Computed values

2H-tungsten disulfide, chlorine dopant on a sulfur site complexed with an interstitial hydrogen atom, 2H polytype, at the measured lattice, charge -1, Cs symmetry, local vibrational mode: the 5th highest of 5, mostly of atoms other than the defect's H, in a phonon gap
functional: r2SCAN meta-GGA
remark: its lab check passed, but had no case like this
wave number within the harmonic approximation: 230 cm⁻¹
harmonic frequency for ³⁷Cl substituted for ³⁵Cl on a single Cl atom 2.06 Å from the defect H: 225 cm⁻¹

(2×1)-reconstructed Si(100) surface with each dimer atom capped by a single H, band of the wag of BH2 bonded to B (mixed with the wag of H bonded to two B; torsion of BH2 bonded to B; one mode per cell) at the reacting site after the step Si-H* + B2H6 → Si-B2H5* + H2, 1.2 nm² surface cell
functional: rev-vdW-DF2
remark: the product may have lower forms
wave number (harmonic): 898 cm⁻¹

bare h-La2O3(0001), band of the antisymmetric C-H stretch of CH3 bonded to N (the lower in wavenumber of 2 such; one mode per cell) at the reacting site after the step SiMe3(NMe2) → SiMe3* + NMe2*, 1.2 nm² surface cell
functional: rev-vdW-DF2
remark: such values missed their lab check in r2SCAN+rVV10; the product may have lower forms
wave number (harmonic): 2868 cm⁻¹

diamond-cubic germanium, substitutional phosphorus atom complexed with a substitutional silicon atom, at the measured lattice, charge +1, C3v symmetry, local vibrational mode: the 3rd highest of 3, 2-fold degenerate
functional: r2SCAN meta-GGA
wave number within the harmonic approximation: 325 cm⁻¹
harmonic wavenumber for a supercell of 64 lattice sites with single-k-point sampling: 330 cm⁻¹
harmonic frequency with the defect's ²⁸Si replaced by ³⁰Si: 324 cm⁻¹

ordered Hf0.5Zr0.5O2 (space group Pc, no. 7), lanthanum dopant on a zirconium site complexed with a silicon dopant on a hafnium site, polar orthorhombic phase, Hf and Zr in alternate (001) planes, charge -1, C1 symmetry, local vibrational mode: the highest of 3, mainly a stretch of O-Si
functional: PBEsol at r2SCAN's lattice
remark: its lab check passed, but had no case like this
wave number within the harmonic approximation: 826 cm⁻¹

α-cristobalite SiO2(101) with 4.9 single silanols per nm², band of the rock of CH3 bonded to C (mixed with the rock of CH2 bonded to C and O; the 3rd highest in wavenumber of 3 such; one mode per cell) at the reacting site after the step O-H* + SiMe3(OEt) → O-SiMe2(OEt)* + CH4, 1.6 nm² cell
functional: r2SCAN+rVV10
remark: such values missed their lab check in r2SCAN+rVV10; the product may have lower forms
wave number (harmonic): 820 cm⁻¹
harmonic frequency with H replaced by D: 599 cm⁻¹

rock salt magnesium oxide, lithium dopant on a magnesium site complexed with an interstitial hydrogen atom, charge 0, Cs symmetry, local vibrational mode: the highest of 2, mainly a stretch of O-H
functional: PBEsol at r2SCAN's lattice
remark: rough, as the stretch pulls hard on its neighbours
wave number within the harmonic approximation: 3217 cm⁻¹

monoclinic zirconia (space group P21/c, no. 14), magnesium dopant on a zirconium site complexed with a nitrogen dopant on an oxygen site, charge 0, at a 3-fold site of O, C1 symmetry, local vibrational mode: the only one, mainly a stretch of O-N
functional: HSE06 at r2SCAN's lattice
remark: its lab check passed, but had no case like this
wave number within the harmonic approximation: 1125 cm⁻¹

cubic yttrium oxide (space group Ia-3, no. 206), oxygen self-interstitial complexed with the oxygen self-interstitial, charge 0, C1 symmetry, local vibrational mode: the highest of 2, mainly a stretch of O-O
functional: HSE06 at r2SCAN's lattice
remark: its lab check passed, but had no case like this
wave number within the harmonic approximation: 1026 cm⁻¹

bare Cu(111), band of the antisymmetric deformation of CH3 bonded to N (the higher in wavenumber of 2 such; 2 modes per cell) at the reacting site after the step SiMe3(NMe2) → SiMe3* + NMe2*, 0.9 nm² cell
functional: r2SCAN+rVV10
remark: such values missed their lab check in r2SCAN+rVV10; the product may have lower forms
ω_harm (intensity-weighted mean): 1484 cm⁻¹
harmonic frequency with H replaced by D: 1072 cm⁻¹

monoclinic hafnium oxide, titanium dopant on a hafnium site complexed with an interstitial hydrogen atom, charge 0, C1 symmetry, local vibrational mode: the 3rd highest of 3, a bend or wag of H across its bond to O
functional: PBEsol at r2SCAN's lattice
remark: may lie within the host's longitudinal optical band
wave number within the harmonic approximation: 887 cm⁻¹

amorphous InGaZnO4 with 6.9 OH/nm², band of the Si-H stretch of SiH2 bonded to two O (the lower in wavenumber of 2 such; one mode per cell) at the reacting site after the step O-H* + O-SiH2(NHtBu)* → (O)2SiH2* + tBuNH2 (earlier: SiH2(NHtBu)2 binds at O-H and loses NHtBu as tBuNH2), 1.2 nm² surface cell
functional: DFT (PBEsol)
remark: such values missed their lab check in r2SCAN+rVV10; one small patch, and a learned potential made the glass; the product may have lower forms
wave number (harmonic): 2037 cm⁻¹

clean Ru(0001), band of the symmetric Ru-N stretch of N bonded to two C and two Ru (mixed with the motion of the slab's own bonds; one mode per cell) at the reacting site after the step SiMe3* → SiMe2* + Me* (earlier: SiMe3(NMe2) dissociates at its bond to NMe2), 1.0 nm² surface cell
functional: DFT (PBEsol)
remark: such values missed their lab check in r2SCAN+rVV10; the product may have lower forms
wave number (harmonic): 312 cm⁻¹

zinc-blende AlAs (space group F-43m), C on As's site next to O on As's site, charge 0, Cs symmetry, local vibrational mode: the 2nd highest of 12 found about its light atoms
functional: PBEsol at r2SCAN's lattice
remark: further local modes may be missing
harmonic wavenumber for a supercell of 64 lattice sites with single-k-point sampling: 608 cm⁻¹

clean Mo(110), band of the umbrella of CH3 bonded to O (one mode per cell) at the reacting site before the step OMe* → O* + CH3* (earlier: OMe is adsorbed alone), 1.1 nm² surface cell
functional: DFT (PBEsol)
remark: such values missed their lab check in r2SCAN+rVV10
wave number (harmonic): 1378 cm⁻¹

amorphous Si3N4 with 4.3 NH2 and 4.3 NH per nm², band of the symmetric C-H stretch of CH3 bonded to N (mixed with the C-H stretch of CH3 bonded to N; the lower in wavenumber of 2 such; 4 modes per cell) at the reacting site after the step N-H* + Hf(NMe2)4 → N-Hf(NMe2)3* + HNMe2, 1.2 nm² cell
functional: DFT (PBEsol)
remark: such values missed their lab check in r2SCAN+rVV10; one small patch, and a learned potential made the glass; the product may have lower forms
ω_harm (intensity-weighted mean): 2845 cm⁻¹

zinc-blende GaAs (space group F-43m), Si on As's site next to a vacancy of As, charge 0, C1 symmetry, local vibrational mode: the 2nd highest of 3
functional: HSE06 at r2SCAN's lattice
harmonic wavenumber for a supercell of 64 lattice sites with single-k-point sampling: 401 cm⁻¹

cubic zinc telluride (space group F-43m, no. 216), aluminum dopant on a zinc site complexed with a zinc monovacancy, charge -1, Cs symmetry, local vibrational mode: the 3rd highest of 3
functional: PBEsol at r2SCAN's lattice
harmonic wavenumber for a supercell of 64 lattice sites with single-k-point sampling: 278 cm⁻¹

wurtzite gallium nitride (space group P63mc, no. 186), aluminum dopant on a gallium site complexed with the nitrogen self-interstitial, charge +1, Cs symmetry, local vibrational mode: the 6th highest of 6, in a phonon gap
functional: r2SCAN meta-GGA
remark: its lab check passed, but had no case like this
wave number within the harmonic approximation: 392 cm⁻¹

2H-molybdenum disulfide, nitrogen dopant on a sulfur site complexed with a tungsten dopant on a molybdenum site, 2H polytype, at the measured lattice, charge -1, Cs symmetry, local vibrational mode: the 2nd highest of 4
functional: r2SCAN meta-GGA
wave number within the harmonic approximation: 568 cm⁻¹
harmonic vibrational frequency with the defect's ¹⁴N replaced by ¹⁵N: 550 cm⁻¹

zinc blende indium phosphide (space group F-43m, no. 216), oxygen dopant on a phosphorus site complexed with phosphorus on the indium site, charge +3, C3v symmetry, local vibrational mode: the 2nd highest of 5 found about its light atoms, 2-fold degenerate
functional: r2SCAN meta-GGA
wave number within the harmonic approximation: 412 cm⁻¹
harmonic wavenumber for a supercell of 64 lattice sites with single-k-point sampling: 415 cm⁻¹
¹⁸O-labelled mode wavenumber in the harmonic approximation (label replacing the ¹⁶O of the defect): 410 cm⁻¹

clean Ir(111), band of the antisymmetric C-H stretch of CH2 bonded to two C (2 modes per cell) at the reacting site after the step Ru(EtCp)2 → C14H17Ru* + H* (Ru(EtCp)2 dissociates at a C-H bond of an ethyl's CH3), 1.0 nm² surface cell
functional: rev-vdW-DF2
remark: such values missed their lab check in r2SCAN+rVV10; the product may have lower forms
ω_harm (intensity-weighted mean): 2924 cm⁻¹

wurtzite aluminum nitride, boron dopant on an aluminum site complexed with the nitrogen self-interstitial, charge +3, Cs symmetry, local vibrational mode: the 3rd highest of 5, shared by the defect's N and B
functional: r2SCAN meta-GGA
remark: the structure may be metastable in r2SCAN
wave number within the harmonic approximation: 1190 cm⁻¹
harmonic vibrational frequency with the defect's ¹⁴N replaced by ¹⁵N: 1169 cm⁻¹
ω_harm (defect B: ¹¹B → ¹⁰B): 1199 cm⁻¹
harmonic LVM frequency (¹⁵N instead of ¹⁴N on one atom 1.30 Å away from the defect nitrogen): 1183 cm⁻¹

4H-silicon carbide (space group P63mc, no. 186), carbon on the silicon site complexed with carbon on the silicon site, 4H polytype, charge +1, C1 symmetry, local vibrational mode: the highest of 5
functional: PBEsol at r2SCAN's lattice
remark: may lie within the host's longitudinal optical band
wave number within the harmonic approximation: 1006 cm⁻¹

fluorite calcium fluoride, oxygen dopant on a fluorine site complexed with the fluorine self-interstitial, charge -1, C3v symmetry, local vibrational mode: the 2nd highest of 3, 2-fold degenerate
functional: r2SCAN meta-GGA
remark: may lie within the host's longitudinal optical band
wave number within the harmonic approximation: 452 cm⁻¹
harmonic vibrational wavenumber (fewer displacements, as in the comparison of functionals): 459 cm⁻¹

wurtzite ZnO (space group P63mc), Al on Zn's site next to Sn on Zn's site, charge +1, Cs symmetry, local vibrational mode: the 2nd highest of 7
functional: r2SCAN meta-GGA
remark: its lab check passed, but had no case like this; the structure may be metastable in r2SCAN
wave number within the harmonic approximation: 717 cm⁻¹

bixbyite indium oxide, nitrogen dopant on an oxygen site complexed with a tungsten dopant on an indium site, charge +2, C1 symmetry, local vibrational mode: the 6th highest of 6, mostly of atoms other than the defect's N, in a phonon gap
functional: r2SCAN meta-GGA
remark: its lab check passed, but had no case like this; may lie within the host's longitudinal optical band
wave number within the harmonic approximation: 266 cm⁻¹

zinc blende ZnSe (space group F-43m, no. 216), chlorine dopant on a selenium site complexed with an interstitial hydrogen atom, charge 0, C2v symmetry, local vibrational mode: the 2nd highest of 4, a bend or wag of H across its bonds to Zn and Zn
functional: HSE06 at r2SCAN's lattice
harmonic wavenumber for a supercell of 64 lattice sites with single-k-point sampling: 785 cm⁻¹

C (space group Fd-3m), Ge on C's site next to interstitial C, charge -2, Cs symmetry, local vibrational mode: the highest of 5 found about its light atoms, mainly a stretch of C-C
functional: RPBE at r2SCAN's lattice
remark: the defect has a further local mode, which wasn't calculated
wave number within the harmonic approximation: 1834 cm⁻¹